First-principles data

1. adsorbate-free Ru(0001), reaction MoF6 → MoF5* + F* (dissociative adsorption), 1.01 nm² supercell: rev-vdW-DF2//r²SCAN+rVV10 (remark: not checked against measurements) energy of adsorption before reaction, with negative values for bound states -1.50 eV, reaction energy from separated reactants to product -1.90 eV, E(product, best site found) − E(separated reactants) -2.09 eV
2. Cl at the fcc Cu Σ27(115)[1-10] symmetric tilt grain boundary, most open Cu substitutional site, solute coverage 1/1.00 nm⁻²: r2SCAN meta-GGA (remark: this method missed its lab check) segregation energy relative to a substitutional site in bulk Cu (negative = favorable segregation) -0.53 eV
3. OH-terminated amorphous Ta2O5 (4.7 OH nm⁻²), reaction C3H9OSi* + H2O → C3H10OSi + OH* at a full inhibitor layer of (dimethylamino)trimethylsilane (bound by SiMe3(NMe2) + H* → SiC3H9* + C2H7N; 3.9 per nm²), surface cell area 1.27 nm²: HSE06-D3(BJ)//r²SCAN+rVV10 (remark: r2SCAN+rVV10 missed its lab check on layers' densities and losses; one patch of a glass that a learned potential made; the slab has a lower form) reaction barrier from the adsorbed state 0.94 eV, ΔE_TS (vs. separated reactants) 0.27 eV, energy change of reaction from isolated reactants to adsorbed products -0.27 eV, reaction energy from the separated reactants to the separated products 0.76 eV, product desorption energy 1.03 eV
4. aluminum antimonide (AlSb), Ge_Sb defect, [defect] = 1×10²⁰ cm⁻³, q = -1, ignoring scattering from mobile carriers: HSE06 (partly with r²SCAN force constants) + T-matrix and Boltzmann transport (remark: the same calculation in r2SCAN missed its lab check on dopants that give free carriers; the defect's scattering is probably a little low) lattice thermal conductivity κ_L at 200 K 65.6 W/(m·K), lattice thermal conductivity κ_L at 400 K 34.3 W/(m·K), lattice thermal conductivity κ_L at 600 K 22.5 W/(m·K)
5. reaction Al(iPr-amd)Cl* → Al(iPr-amd)* + Cl* on Al/Ni-terminated NiAl(110), iPr-amd: N,N'-diisopropylacetamidinate: harmonic transition-state theory on r²SCAN+rVV10//rev-vdW-DF2 (remark: the same calculation in rev-vdW-DF2 missed its lab check on barriers) lg(k_fwd/s⁻¹) at 200 °C 8.7, lg(k_fwd/s⁻¹) at 300 °C 9.4, lg(k_fwd/s⁻¹) at 400 °C 9.9, log10 of the reverse reaction rate per site in s⁻¹ at unit coverages and 300 °C 11.4
6. C-alloyed polar Pca2₁ Hf0.5Zr0.5O2 with C on 6.25% of cation sites, no applied stress, one SQS realization with cell contents Hf15Zr15C2O64: HSE06 hybrid DFT (remark: not checked against measurements) Hill bulk modulus, B_H 193 GPa, isotropic aggregate shear modulus, (G_V + G_R)/2 97 GPa
7. CH3NH2 adsorbed on Si-terminated ZrSi2(021) (axes c < a < b): RPBE//rev-vdW-DF2 (remark: the same calculation in rev-vdW-DF2 missed its lab check on binding energies) free energy of adsorption with harmonic vibrational contributions at 200 °C and 10 Pa 0.82 eV, free energy of adsorption with harmonic vibrational contributions at 300 °C and 10 Pa 1.07 eV, free energy of adsorption with harmonic vibrational contributions at 400 °C and 10 Pa 1.31 eV
8. sinoite (disilicon dinitride oxide), V_Si–F_O, charge -2, spin 1/2, about C1 symmetry, nucleus: O with 2 Si at 1.61 to 1.63 Å, 2.78 Å from the atom with the most spin: r²SCAN on HSE06 geometries nuclear quadrupole coupling constant of ¹⁷O -5.16 MHz, local spin population from Voronoi analysis -0.001 electrons